{"formula": "WReSSe3", "sg": "Pmn21, orthorhombic", "case": "2D sheet, 2 monolayers", "xc": "HSE06+D3(BJ)", "remark": "doubtful: the cells may differ in a second way, such as a distortion that only some of them made, so their differences needn't come from the stated change", "density of states within about 0.2 eV of the Fermi energy [states/eV per atom]": 0.369}
{"formula": "Ca-Mg-La compound CaMg5La2", "sg": "I4/mmm, tetragonal", "case": "(100) surface, 9.9 Å thick", "xc": "PBEsol", "remark": "doubtful: the cells may differ in a second way, such as a distortion that only some of them made, so their differences needn't come from the stated change", "density of states within about 0.2 eV of the Fermi energy [states/eV per atom]": 0.974}
{"formula": "hafnium zirconium carbide (HfZr2C3)", "sg": "I4/mmm, tetragonal", "case": "(001) surface, 13.9 Å thick", "xc": "LDA", "density of states within about 0.2 eV of the Fermi energy [states/eV per atom]": 0.130}
{"formula": "Sc-Co-In compound Sc5Co2In4", "sg": "Pbam, orthorhombic", "case": "(100) surface, 7.5 Å thick", "xc": "r²SCAN+rVV10", "density of states within about 0.2 eV of the Fermi energy [states/eV per atom]": 0.685}
{"formula": "W-Ir-Al compound WIr2Al", "sg": "P4/mmm, tetragonal", "case": "(110) surface, 4.0 Å thick", "xc": "HSE06", "density of states within about 0.2 eV of the Fermi energy [states/eV per atom]": 0.611}
{"formula": "δ-TiH2(111) surface", "sg": "Fm-3m, cubic", "case": "12.6 Å thick", "xc": "r²SCAN", "remark": "doubtful: the average over energy may be far from the value at the Fermi level itself, and can even change the other way", "density of states within about 0.2 eV of the Fermi energy [states/eV per atom]": 0.630}
{"formula": "platinum tin antimonide (Pt7SnSb2)", "sg": "I4/mmm, tetragonal", "xc": "r²SCAN", "density of states within about 0.2 eV of the Fermi energy [states/eV per atom]": 0.228}
{"formula": "barium lanthanum rhodium oxide (Ba2LaRhO6)", "sg": "Fm-3m, cubic", "case": "(110) surface, 12.0 Å thick", "xc": "BLYP", "density of states within about 0.2 eV of the Fermi energy [states/eV per atom]": 0.392, "DOS spin polarization near EF [%]": -83.40, "max. atomic spin moment ms [μB]": 1.113}
{"formula": "Fe-Ni compound FeNi2", "case": "(001) surface slab, around 9 Å in thickness", "xc": "HSE06", "density of states within about 0.2 eV of the Fermi energy [states/eV per atom]": 0.221, "DOS spin polarization near EF [%]": -16.03, "max. atomic spin moment ms [μB]": 3.321}
{"formula": "barium lanthanum sulfide (Ba3LaS4)", "sg": "P2/c, monoclinic", "case": "(010) surface, 8.7 Å thick", "xc": "PBEsol", "density of states within about 0.2 eV of the Fermi energy [states/eV per atom]": 0.366}
{"formula": "Sc5SiSe4(100) surface", "sg": "I4/m, tetragonal", "case": "4.3 Å thick", "xc": "HSEsol", "density of states within about 0.2 eV of the Fermi energy [states/eV per atom]": 0.320}
{"formula": "Ti8N3O2(110) surface", "sg": "C2/m, monoclinic", "case": "5.0 Å thick", "xc": "LDA", "density of states within about 0.2 eV of the Fermi energy [states/eV per atom]": 0.957}
{"formula": "La-Ni-Au compound LaNiAu2", "sg": "Cmcm, orthorhombic", "xc": "r²SCAN", "density of states within about 0.2 eV of the Fermi energy [states/eV per atom]": 0.504}
{"formula": "In3SbTe2", "sg": "P-3m1", "case": "(10-10) surface, 11.2 Å film", "xc": "r²SCAN", "remark": "doubtful", "density of states within about 0.2 eV of the Fermi energy [states/eV per atom]": 0.335}
{"formula": "Ti-V compound TiV5", "sg": "Cmmm, orthorhombic", "case": "(100) surface, 4.3 Å thick", "xc": "r²SCAN", "density of states within about 0.2 eV of the Fermi energy [states/eV per atom]": 1.086}
{"formula": "tantalum iron boride (TaFeB)", "sg": "P-62m, hexagonal", "case": "(10-10) surface, 15.3 Å thick", "xc": "PBEsol", "density of states within about 0.2 eV of the Fermi energy [states/eV per atom]": 0.572, "DOS spin polarization near EF [%]": 1.63, "max. atomic spin moment ms [μB]": 0.788}